triclinic Mn₂AsPSe₈ in P1̄ by HSE06 -> density of states within about 0.4 eV of the Fermi energy 0.245 states/eV per atom, spin polarisation of the electronic states near the Fermi level 10.49 %, largest atomic spin magnetic moment 3.512 μ_B
C14 VBe₂ by optPBE-vdW -> density of states within about 0.4 eV of the Fermi energy 0.829 states/eV per atom
monoclinic Sn₂Ge₇Si in Cm by AM05 -> density of states within about 0.4 eV of the Fermi energy 0.048 states/eV per atom
monoclinic TaInTe₄ in P2/c by MS-B86bl -> density of states within about 0.4 eV of the Fermi energy 0.457 states/eV per atom
Lu3CoNi2 in P4/mmm by PBEsol -> density of states within about 0.4 eV of the Fermi energy 0.636 states/eV per atom, spin polarisation of the electronic states near the Fermi level -0.06 %, maximum phonon frequency at Γ (simulation cell) 166.7 cm^-1, largest atomic spin magnetic moment 0.500 μ_B
orthorhombic Al₂ZrZn₃Ir₆ in Immm, -0.75% equibiaxial strain in (100) by r2SCAN -> density of states within about 0.4 eV of the Fermi energy 0.216 states/eV per atom, strain energy per atom 2.134 meV atom⁻¹, mean biaxial stress (tension positive) -3.330 GPa
monoclinic W₂MoNb₂Al in C2/m by HSEsol -> density of states within about 0.4 eV of the Fermi energy 0.556 states/eV per atom, energy of mixing ΔE_mix (reference states: AlNb₂Mo₃ and AlNb₂W₃, both in space group Cmmm) 11.66 meV atom⁻¹
tetragonal Ga₃PtCo₂ in P4/mmm by PBEsol -> density of states within about 0.4 eV of the Fermi energy 0.419 states/eV per atom, maximum phonon frequency at Γ (simulation cell) 277.1 cm^-1
monoclinic InAg₄Au in P2/m by HSE03 -> density of states within about 0.4 eV of the Fermi energy 0.281 states/eV per atom
Hf2TiMnAl3 in P6mm by mBEEF (remark: doubtful) -> density of states within about 0.4 eV of the Fermi energy 0.556 states/eV per atom, spin polarisation of the electronic states near the Fermi level 26.45 %, largest atomic spin magnetic moment 3.436 μ_B
Ta3CN2 in Ima2 by LDA -> density of states within about 0.4 eV of the Fermi energy 0.236 states/eV per atom
orthorhombic CrVB₄ in Pmmm by TM -> density of states within about 0.4 eV of the Fermi energy 0.424 states/eV per atom, spin polarisation of the electronic states near the Fermi level 7.91 %, largest atomic spin magnetic moment 1.314 μ_B
tetragonal In₂Hf in P4/mmm by r2SCAN -> density of states within about 0.4 eV of the Fermi energy 0.627 states/eV per atom
rhombohedral InRu₂Cr in R3̄m by PBEsol (remark: not the ground state) -> density of states within about 0.4 eV of the Fermi energy 1.015 states/eV per atom, isotropic shear modulus μ (Hill approximation) 85.64 GPa, Young's modulus (Voigt–Reuss–Hill average) 228.0 GPa, elastic tensor component C11 344.7 GPa, elastic tensor component C12 178.9 GPa, elastic tensor component C13 154.2 GPa
trigonal Mo₃HfS₆Te₂ in P3m1 by rVV10 -> density of states within about 0.4 eV of the Fermi energy 0.214 states/eV per atom, isotropic shear modulus μ (Hill approximation) 25.79 GPa, Young's modulus (Voigt–Reuss–Hill average) 66.03 GPa, elastic tensor component C11 153.0 GPa, elastic tensor component C12 50.38 GPa, elastic tensor component C13 13.51 GPa
4Hb-TaS2 in P63/mmc, +1% biaxial strain in the (0001) plane by HSEsol -> density of states within about 0.4 eV of the Fermi energy 0.446 states/eV per atom
Y2ZrN3 in C2/m by HSEsol -> density of states within about 0.4 eV of the Fermi energy 0.160 states/eV per atom
tetragonal Ru₃TaSi₂ in P4/mmm by PBEsol -> density of states within about 0.4 eV of the Fermi energy 0.514 states/eV per atom
Sr2Mo4Si3GeC2 in I4mm by vdW-DF-cx -> density of states within about 0.4 eV of the Fermi energy 0.481 states/eV per atom
rhombohedral V₂ZrN₃ in R32, with the lattice vectors of ZrNb₂N₃ by r2SCAN+D3(BJ)-ATM -> density of states within about 0.4 eV of the Fermi energy 0.390 states/eV per atom, spin polarisation of the electronic states near the Fermi level -27.64 %, largest atomic spin magnetic moment 1.592 μ_B
tetragonal Zn₂Ni₃CoSc₆ in I4mm by PBEsol -> density of states within about 0.4 eV of the Fermi energy 0.695 states/eV per atom, maximum phonon frequency at Γ (simulation cell) 277.5 cm^-1, energy of mixing ΔE_mix (reference states: Sc₃Co₂Zn and Sc₃Ni₂Zn, both in space group P4/mmm) -0.204 meV atom⁻¹
orthorhombic RhIr₂Ta₃Zr₆ in Cmmm, +1.5% equibiaxial strain in (100) by r2SCAN -> density of states within about 0.4 eV of the Fermi energy 0.832 states/eV per atom, strain energy per atom 6.028 meV atom⁻¹, mean biaxial stress (tension positive) 3.341 GPa
tetragonal Al₆Cu₂NiCoIr₂ in I4mm by HSE06 -> density of states within about 0.4 eV of the Fermi energy 0.204 states/eV per atom, isotropic shear modulus μ (Hill approximation) 103.2 GPa, Young's modulus (Voigt–Reuss–Hill average) 259.6 GPa, maximum phonon frequency at Γ (simulation cell) 416.5 cm^-1, energy of mixing ΔE_mix (reference states: IrCoCuAl₃ and IrNiCuAl₃, both in space group P4mm) 38.66 meV atom⁻¹, Poisson's ratio (Hill) 0.258
hexagonal ScLu₃B₈ in P6/mmm, +2% biaxial (112̄0) strain at constant perpendicular cell length by r2SCAN -> density of states within about 0.4 eV of the Fermi energy 0.271 states/eV per atom, strain energy per atom 12.74 meV atom⁻¹, mean biaxial stress (tension positive) 8.934 GPa
orthorhombic AgAuMg₂Sr in Fmm2 by SCAN+rVV10 -> density of states within about 0.4 eV of the Fermi energy 0.464 states/eV per atom
tetragonal Ga₃PdIr₂ in P4/mmm by PBEsol -> density of states within about 0.4 eV of the Fermi energy 0.265 states/eV per atom
monoclinic B₅N₂SbPAs in Cm by HSE06 -> density of states within about 0.4 eV of the Fermi energy 0.037 states/eV per atom
monoclinic AlCu in P2/m by HSEsol -> density of states within about 0.4 eV of the Fermi energy 0.200 states/eV per atom
hexagonal AlTa₂TiC₂ in P6₃/mmc, with the lattice vectors of TiMo₂AlC₂ by HSE06 -> density of states within about 0.4 eV of the Fermi energy 0.211 states/eV per atom
Si3P4 in Fd-3m by v2-sregTM (remark: doubtful) -> density of states within about 0.4 eV of the Fermi energy 0.340 states/eV per atom
orthorhombic Al₅Sb₃O₃ in Pmm2 by SCAN -> density of states within about 0.4 eV of the Fermi energy 0.093 states/eV per atom
monoclinic Pb₃SnGe₈ in Cm by r2SCAN -> density of states within about 0.4 eV of the Fermi energy 0.208 states/eV per atom, isotropic shear modulus μ (Hill approximation) 20.49 GPa, Young's modulus (Voigt–Reuss–Hill average) 54.09 GPa, maximum phonon frequency at Γ (simulation cell) 272.0 cm^-1, Poisson's ratio (Hill) 0.320, polycrystalline longitudinal elastic wave velocity vl 3.441 km/s